Calculated properties

We ran DFT (PBE) on $\mathrm{Se_{Te}}$ (next to 2 Bi and 1 Sb) in a sheet of BiSbTe$_3$ (on 1 of 12 sublattice sites) (remark: doubtful) and found that its ionization energy is 5.30 eV.

When the ordered Mg$_{0.5}$Zn$_{0.5}$Se(11$\bar{2}$0) surface [P3m1, trigonal] (t$_{film}$ = 6.2 Å) is calculated with DFT (PBE), the ionization energy is 5.97 eV.